When a Ga atom (bonded to 4 O; 3.67 Å from the defect) (the lower in coupling of 2 such) at an O vacancy holding one H (charge +1; as H on metal; the missing O was bonded to 2 In, 1 Ga and 1 Zn; nearest metals Ga at 2.0 Å, In at 2.0 Å, In at 2.5 Å, Zn at 2.8 Å and Zn at 3.5 Å) in a-InGaZnO4 at a low density of 4.75 g/cm³ is calculated with LAK on r2SCAN geometries (remark: such values missed their lab check; a learned potential made the glass), the ⁷¹Ga quadrupolar coupling constant C_Q is -20.2 MHz.